Calculated properties

ordered Hg₀.₅Cd₀.₅Te (Pmn2₁, No. 31), holes by r2SCAN with spin–orbit coupling (remark: The undoped crystal's own electrons and holes change the coefficient by 10 μV/K or more up to 10¹⁸ per cm³ at 300 K, up to 10¹⁹ at 600 K and up to 10²⁰ at 900 K, and the second set's often at heavier doping and lower temperature too. Those values, of which some even have their sign reversed, hang on the gap, and on giving electrons and holes the same relaxation time. r2SCAN usually makes a gap too narrow. HSE06 gives these bands a gap of 0.45 eV) => Seebeck coefficient at 600 K and a carrier concentration of 1e+18 cm⁻³ -85 μV/K, Seebeck coefficient at 600 K and a carrier concentration of 1e+19 cm⁻³ 232 μV/K, Seebeck coefficient at 600 K and a carrier concentration of 1e+20 cm⁻³ 171 μV/K, Seebeck coefficient at 600 K and a carrier concentration of 1e+21 cm⁻³ 52 μV/K
CaO (calcium oxide) (P6₃/mmc, No. 194) by DFT (r2SCAN) => average second-order on-site IFC of Ca atoms 152 N/m, average second-order on-site IFC of O atoms 121 N/m
CsHf2(PO4)3 (R-3c) by DFT (r2SCAN) => highest phonon frequency ω_max 1227 1/cm, average phonon frequency ⟨ω⟩ 469 1/cm, Debye temperature from the mean phonon frequency 900 K, largest gap in the phonon spectrum 360 1/cm, zero-point energy 87.3 meV/atom, specific heat capacity at constant volume cV (T = 298 K) 0.388 J/g·K
wurtzite cadmium selenide (P6₃mc, No. 186) by r2SCAN+rVV10 and r2SCAN => dimensionless Fröhlich coupling strength for electrons 0.379, binding energy of the electron polaron 9.7 meV, electron effective mass including polaronic renormalisation 0.10 m₀, Fröhlich electron-phonon coupling parameter for holes 1.01, hole-polaron binding energy Eb 26 meV, effective longitudinal optical phonon frequency 26 meV
CsRbWS4 (P21/m), at 300 K by r2SCAN+rVV10 => phonon frequency at 50% of cumulative κ_lat (grain size 100 nm) 26 1/cm, phonon frequency at 90% of cumulative κ_lat (grain size 100 nm) 59 1/cm
petedunnite (CaZnSi₂O₆), holes by r2SCAN with spin–orbit coupling => Seebeck coefficient at 300 K and a carrier concentration of 1e+18 cm⁻³ 702 μV/K, Seebeck coefficient at 300 K and a carrier concentration of 1e+19 cm⁻³ 503 μV/K, Seebeck coefficient at 300 K and a carrier concentration of 1e+20 cm⁻³ 308 μV/K, Seebeck coefficient at 300 K and a carrier concentration of 1e+21 cm⁻³ 134 μV/K
Mg3Si9B36C (R3m), holes by HSE06 with spin–orbit coupling => Seebeck coefficient at 900 K and a carrier concentration of 1e+18 cm⁻³ 727 μV/K, Seebeck coefficient at 900 K and a carrier concentration of 1e+19 cm⁻³ 529 μV/K, Seebeck coefficient at 900 K and a carrier concentration of 1e+20 cm⁻³ 333 μV/K, Seebeck coefficient at 900 K and a carrier concentration of 1e+21 cm⁻³ 152 μV/K
chalcopyrite zinc tin nitride by HSE06 with spin–orbit coupling => undoped electrical conductivity over relaxation time along the a axis at 900 K 0.0062 ×10¹⁸ per Ω m s, ratio of c-axis electrical conductivity to relaxation time at 900 K without doping 0.0060 ×10¹⁸ per Ω m s